Calculated properties

Compound	Symmetry	System	Theory	Remark	Result
o-hafnium(IV) oxide	Pca2_1	F_O-Ti_Hf associate, charge +2, spin 1/2, on the O site with 3 Hf at a mean 2.10 Å, about C1 symmetry, nucleus: Hf with 7 O at 2.11 to 2.22 Å, 2.16 Å from the atom with the most spin	r2SCAN on HSE06 geometries	the electron may be partly the host's own	Voronoi atomic spin population ρ -0.008 electrons
amorphous In-Ga-Zn oxide (In:Ga:Zn = 5:1:3)	-	O atom (neighbours Ga at 1.82 Å (which has 4 O), Zn at 1.99 Å (4 O), In at 2.10 Å (5 O); 2.57 Å from the defect) at an O vacancy (charge +2; the missing O was bonded to 2 In and 1 Ga; nearest metals In at 1.4 Å, In at 2.5 Å, Zn at 2.9 Å, Ga at 3.0 Å and Zn at 3.3 Å), 1 eV broadening, energy scale calibrated to ZnO's measured peak	LAK with a full core hole on r2SCAN geometries	not checked against measurements; a learned potential made the glass; includes a lasting rearrangement of the glass	σ_peak (O K-edge absorption, 1st of 4 peaks) 0.99 Mb; maximum cross-section σ_max of O K-edge absorption peak 2 of 4 0.78 Mb; peak absorption cross section σ_peak at the oxygen K edge (3rd peak out of 4) 0.52 Mb; O K-edge NEXAFS peak height (absolute cross section, 4th of 4 peaks) 0.47 Mb
reaction Rh(cod)(Cp)* → Rh(Cp)* + cod* on Rh(111) precovered with 10.2 H per nm²	-	1.57 nm² cell, cod: 1,5-cyclooctadiene	optB88-vdW//rev-vdW-DF2	the same calculation in rev-vdW-DF2 missed its lab check on clean surfaces' barriers; DFT didn't follow the whole path	activation energy from the adsorbed reactant 1.49 eV
substitutional hafnium on an tantalum site in a-Ta39Al14N47	-	mean over sites	r2SCAN	not checked against measurements; a learned potential made the glass	substitution energy relative to bulk Hf and bulk Ta -0.97 eV